compound, space group, system, theory, result
Co7Rh5, P3m1, -, BLYP, DOS within ~0.4 eV of EF 1.262 states/eV per atom; near-EF spin polarization -11.54 %; largest local magnetic moment (spin contribution) 1.806 Bohr magnetons
IrTaSi(001) surface, Pnma, thickness t = 10.9 Å, r2SCAN meta-GGA, work function φ 4.54 eV
Pd3Ag8, C2/m, -, DFT (PBEsol), DOS within ~0.4 eV of EF 0.267 states/eV per atom
Zr4IrGa, P4/mcc, "neutral Zr-on-Ga antisite, 24-atom cell", HSE06 hybrid DFT, DOS within ~0.4 eV of EF 0.876 states/eV per atom